First-principles data

Compound & Space group & System & Theory & Result \\
\hline
Ag2 F8 Rh1(001) surface & No. 12 & thickness t = 8.7 Å & DFT (PBEsol) & density of states within about 0.2 eV of the Fermi level 0.742 states/eV per atom; spin polarisation near the Fermi level -46.82 %; largest spin moment on one atom 0.741 μB \\
Ga1 Y1 Zn1 & No. 186 & Cu substitutional on Zn, 1 of 8 replaced & r2SCAN meta-GGA & density of states within about 0.4 eV of the Fermi level 0.269 states/eV per atom \\